Calculated properties

HSE06 gives monoclinic SbGa3NAs3 [Pm, #6] an E_form of -0.05 eV atom⁻¹.
N12 predicts that tetragonal MgAg2SiO4 [I-42m, #121] has an E_form of -1.73 eV atom⁻¹.
HSE06 predicts that monoclinic TiSc2C2 [C2/c, #15] has an E_form of -0.75 eV atom⁻¹.
PBEsol+D3(BJ) gives monoclinic ordered Cs0.5Rb0.5BiF4 [C2, #5] (remark: doubtful: it includes the strain energy of another functional's geometry) an E_form of -2.59 eV atom⁻¹.
AM05 predicts that orthorhombic SnPb2S3 [Immm, #71] has an E_form of -0.54 eV atom⁻¹.
PET-OMat-S (machine-learned potential) gives hexagonal Ti3Zr3Ge2Si [P-62m, #189] an E_form of -0.77 eV atom⁻¹.
HSE06 predicts that hexagonal Ti2Ta3CN4 [P-6m2, #187] (remark: doubtful: it includes the strain energy of another functional's geometry) has an E_form of -1.13 eV atom⁻¹.
vdW-DF gives monoclinic CdCu2SiO4 [C2/m, #12] an E_form of -1.41 eV atom⁻¹.
HSE06 predicts that rhombohedral SnKP [R3m, #160] has an E_form of -0.37 eV atom⁻¹.
LAK gives Al3PAs2 [P63mc] (remark: doubtful: it includes the strain energy of another functional's geometry) an E_form of -0.62 eV atom⁻¹.
PBEsol gives trigonal BiSnIn2Pd [P3m1, #156] an E_form of -0.14 eV atom⁻¹.
rVV10 gives HfPt3S8 [P-3m1] an E_form of -0.78 eV atom⁻¹.
mBEEF predicts that orthorhombic Ir2MoHf3 [Cmmm, #65] has an E_form of -0.80 eV atom⁻¹.
RPA@r2SCAN gives hexagonal Au2Ba [P6/mmm, #191] an E_form of -0.72 eV atom⁻¹.
MACE-MPA-0 (machine-learned potential) predicts that monoclinic Ba2Sb2Se5 [P2_1/c, #14] has an E_form of -1.04 eV atom⁻¹.
r2SCAN gives orthorhombic ordered ZnS0.25Se0.5Te0.25 [Pmm2, #25] an E_form of -0.79 eV atom⁻¹.
HSE06 predicts that SnSi4C5 [P3m1] (remark: doubtful: it includes the strain energy of another functional's geometry) has an E_form of 0.03 eV atom⁻¹.
HSE06 predicts that tetragonal Ta7Ti [P4/mmm, #123] has an E_form of 0.04 eV atom⁻¹.
PBEsol predicts that monoclinic ZrSiN2O [Cc, #9] has an E_form of -1.90 eV atom⁻¹.
WC predicts that triclinic ordered AgAl0.5Ga0.5S1.5Te0.5 [P1, #1] has an E_form of -0.52 eV atom⁻¹.
HSE06 gives orthorhombic VNb3C2N2 [Pmm2, #25] (remark: doubtful: it includes the strain energy of another functional's geometry) an E_form of -0.83 eV atom⁻¹.
PBEsol gives monoclinic Pb2HgI3Cl [Cm, #8] an E_form of -0.72 eV atom⁻¹.
TM gives tetragonal Mg3Ni2Rh [P4/mmm, #123] an E_form of -0.19 eV atom⁻¹.
optPBE-vdW gives monoclinic Al2GaBAs4 [Pm, #6] an E_form of -0.26 eV atom⁻¹.